We ran DFT-r2SCAN on S substituting for Al at the coincidence interface of Al3Sc(111) with N-terminated wurtzite AlN(000-1) (1.16 nm² of interface per solute atom, surface cell ratio 4:13, relative rotation 13.9°, residual AlN strain 3.2% / 3.2%) (remark: not checked against measurements; an idealized interface, with no sites tried inside the AlN; the conductor would break within itself first; the fracture surfaces are metastable) and found that its free-surface segregation energy from a substitutional site in bulk Al3Sc (negative if bound) (solute on the Al3Sc fracture surface) is -3.22 eV.